DFT results

Zr2PdGe2 (P4/mbm), (100) surface, 9.9 Å film by r2SCAN+D3(BJ)-ATM => surface energy 2.07 J/m2
bcc tungsten, substitutional Cd atom (CdW), substituted fraction x = 1/32 by r2SCAN+rVV10 => mean density of states in a window of roughly ±0.4 eV centred on E$_F$ 0.407 states/eV per atom
Hf4MnFe3 (P4/mmm), (110) surface, 6.6 Å film by GGA-PBEsol => calculated band gap 0.00 eV
ordered Hg$_{0.6}$Zn$_{0.4}$Te (Cm, no. 8), Bi incorporated on the Te sublattice (BiTe) (site 4 of 5), substituted fraction x = 1/15 by LDA (remark: doubtful: it includes the strain energy of another functional's geometry) => substitution energy E$_{sub}$ 1.33 eV
MgCoPd6 (P4/mmm), Pt substituting for Pd (next to 4 Mg and 8 Pd), 1 in 24 by optB86b-vdW => mean density of states in a window of roughly ±0.4 eV centred on E$_F$ 1.110 states/eV per atom, DOS spin polarization near E$_F$ -32.96 %, net spin magnetisation per cell 12.2 μB, largest local spin magnetic moment μ$_{spin}$ 1.984 μB
Y$_8$SbAs$_3$Te$_4$ (R$\bar{3}$m, no. 166) by r²SCAN => lattice parameter along the a axis 8.501 angstrom, unit-cell edge length c 21.25 angstrom
Mn$_4$Co$_8$Zn$_3$In (Pm$\bar{3}$m, no. 221) by LDA => magnetic moment per atom 0.86 μ_B/atom
ordered Sn$_{0.25}$Si$_{0.75}$ (P3m1, no. 156), Sb incorporated on the Si sublattice (SbSi) (site 3 of 9), substituted fraction x = 1/27 by LDA (remark: doubtful: it includes the strain energy of another functional's geometry) => substitution energy E$_{sub}$ 0.65 eV
niobium diboride (NbB$_2$) (P$\bar{3}$m1, no. 164), Ge incorporated on the Nb sublattice (GeNb), substituted fraction x = 1/18 by r²SCAN => lattice parameter along the a axis 3.098 angstrom, unit-cell edge length c 3.355 angstrom, avg. dopant–NN distance (12 neighbors) 2.458 angstrom, change in average atomic volume 0.680 %
Pd$_4$Ag (Immm, no. 71), (001) slab, 13.8 Å thick film by r²SCAN => electron work function 4.95 eV
MgRh$_2$Al (P4/mmm, no. 123), (110) slab, 6.4 Å thick film by SCAN+rVV10 (remark: doubtful: it includes the strain energy of another functional's geometry) => surface energy 2.35 J/m2
Cr$_2$PdTe$_6$, neutral vacancy on the Cr sublattice (VCr) in a sheet, supercell of 36 atoms by r²SCAN => electron work function 5.22 eV